## Zn3O2(CO3) in C2, spin polarization neglected
r2SCAN+rVV10 results
ΔE_f: -1.54 eV/atom

## In2MoO6 in Pbcn
r²SCAN results
ΔE_f: -1.94 eV/atom

## Mn3GeC in Pm-3m, spin polarization neglected
r²SCAN results
ΔE_f: 0.32 eV/atom

## AuSbO4 in C2/c
r²SCAN results
ΔE_f: -0.85 eV/atom

## FeBeSi in P4/nmm
r²SCAN results
ΔE_f: -0.11 eV/atom

## Ti3W5Co2 in P4/mmm
r²SCAN results
ΔE_f: -0.16 eV/atom

## Sc2FeRh5B2 in P4/mbm
r²SCAN results
ΔE_f: -0.81 eV/atom

## TiW2O7 in P-1
r2SCAN+U+rVV10 results
ΔE_f: -2.46 eV/atom

## A-site-ordered perovskite BaLaCo2O6
r²SCAN results
ΔE_f: -2.22 eV/atom

## ZnAlSbSe in Pca21
r2SCAN+rVV10 results
ΔE_f: -0.51 eV/atom

## FeScRuO5 in C2/m
r2SCAN+U results
ΔE_f: -2.15 eV/atom

## Cs2TiSe3 in Cmcm
r²SCAN results
ΔE_f: -1.51 eV/atom

## Ca2MgZnAs2Cl2 in P3m1
r²SCAN results
ΔE_f: -1.62 eV/atom

## V12Fe5B2 in Cmmm
GGA-PBEsol results
ΔE_f: -0.29 eV/atom

## Cs2NiFeO4 in P2221
r2SCAN+U results
ΔE_f: -1.47 eV/atom

## Th4AuAs3 in I4/mmm
r2SCAN+rVV10 results
ΔE_f: -1.34 eV/atom